Calculated properties

r²SCANh run on tetragonal AlZnON (I4₁md) finished: ΔEf = -1.52 eV per atom
rev-vdW-DF2 run on Li3(O2)F (P63/mmc) finished: ΔEf = -2.04 eV per atom
r2SCAN run on TeSe2 (P-1) finished: ΔEf = 0.01 eV per atom
r²SCAN+D4 run on triclinic Hg₉Y₂Ge₄F₂₄ (P-1) finished: ΔEf = -2.42 eV per atom
HSE06 run on tetragonal SnZnRu₄Ta₂ (I4₁/amd) finished: ΔEf = -0.65 eV per atom
r2SCAN run on tetragonal InIr₅Sc₂B₂ (P4/mbm) finished: ΔEf = -0.81 eV per atom
r2SCAN run on orthorhombic YTlO₃ (Ibca) finished: ΔEf = -2.29 eV per atom
r2SCAN run on rhombohedral SnFe₈ (R-3) finished: ΔEf = 0.03 eV per atom
HSE06 run on tetragonal Pa₃AgN₄S₂ (I-4m2) finished: ΔEf = -1.76 eV per atom
HSE06 run on orthorhombic HfZnN₂ (Pna2₁) finished: ΔEf = -0.99 eV per atom
r2SCAN run on Sc2CuSb (I4/mmm) finished: ΔEf = -0.52 eV per atom
r2SCAN run on MgW2C3 (P63/mmc) finished: ΔEf = 0.13 eV per atom
r2SCAN run on rhombohedral Tc₃H (R-3c) finished: ΔEf = -0.05 eV per atom
r²SCAN+rVV10 run on Bi2TeS2 (R-3m) finished: ΔEf = -0.31 eV per atom
r²SCAN+U run on monoclinic Rh₂GaFeO₆ (Pc) finished: ΔEf = -1.45 eV per atom
r²SCAN+rVV10 run on monoclinic KSbP₂S₆ (P2₁) finished: ΔEf = -0.58 eV per atom
r2SCAN run on LiRuAlSi (F-43m) finished: ΔEf = -0.43 eV per atom
r²SCAN+U run on Cu3Sc2GaO6 (P63/mcm) finished: ΔEf = -2.29 eV per atom
r2SCAN run on monoclinic Ga₃PTe₃ (Pc) finished: ΔEf = -0.40 eV per atom
HSE06 run on rhombohedral LuKO₂ (R-3m) finished: ΔEf = -2.82 eV per atom
r²SCAN+rVV10 run on triclinic ZrBiYPbO₆ (P-1) finished: ΔEf = -2.69 eV per atom
r2SCAN run on tetragonal GaHg₂AgS₄ (I-42m) finished: ΔEf = -0.42 eV per atom
r2SCAN run on rhombohedral HoBO₃ (R-3c) finished: ΔEf = -3.38 eV per atom
r²SCAN+rVV10 run on tetragonal MoNb₂Sb₃Te₄ (I-42m) finished: ΔEf = -0.31 eV per atom